amorphous In2O3, O atom (bonded to 3 In; 3.96 Å from the defect) at interstitial H (charge -1; as H on metal; nearest metals In at 1.9 Å, In at 2.7 Å, In at 2.9 Å, In at 3.1 Å and In at 3.2 Å) by HSE06 on r2SCAN geometries (remark: such values missed their lab check; a learned potential made the glass; usually not the lowest form at this charge) => ¹⁷O C_Q 5.11 MHz